When an O atom (bonded to 1 In and 3 Zn at 1.97 to 2.12 Å) in melt-quenched amorphous InGaZnO4 (quench rate 3 K/ps) (defect-free, melt-quenched sample 1) is calculated with HSE06 on r²SCAN geometries (remark: such values missed their lab check; a learned potential made the glass), the quadrupole coupling C_Q of ¹⁷O is 2.81 MHz.
We ran LAK on r²SCAN geometries on an O atom (bonded to 3 In and 1 Ga; 3.96 Å from the defect) at interstitial H (charge +1; as a hydroxyl; nearest metals In at 2.3 Å, In at 2.6 Å, In at 2.7 Å, In at 2.7 Å and Ga at 3.0 Å) in amorphous InGaZnO_x (In/Ga/Zn molar ratio 2/2/1) (remark: such values missed their lab check; a learned potential made the glass; includes a lasting rearrangement of the glass) and found that its quadrupole coupling C_Q of ¹⁷O is 2.22 MHz.
When a single Al adatom at a step along the close-packed direction of Al(100) is calculated with transition-state theory on RPBE with r²SCAN+rVV10's prefactor (remark: the same calculation in r2SCAN+rVV10 missed its lab check on barriers), the rate per path of hopping along the step's foot (25 °C) is 2.5e+08 s⁻¹, the rate per path of hopping along the step's foot (100 °C) is 1.9e+09 s⁻¹, the rate per path of hopping along the step's foot (250 °C) is 1.8e+10 s⁻¹ and the rate per path of hopping along the step's foot (400 °C) is 6.6e+10 s⁻¹.
When an isolated pair of neutral Mg and Ta atoms (lowest electronic state found, relative to the separate atoms) is calculated with scalar-relativistic ωB97M-V (remark: not checked against measurements; lacks spin-orbit coupling, which matters here), the interaction energy (1.5 Å apart) is 15.86 eV, the interaction energy (1.6 Å apart) is 11.51 eV, the interaction energy (1.8 Å apart) is 6.339 eV, the interaction energy (2 Å apart) is 3.153 eV, the interaction energy (2.2 Å apart) is 1.461 eV and the interaction energy (2.4 Å apart) is 0.536 eV.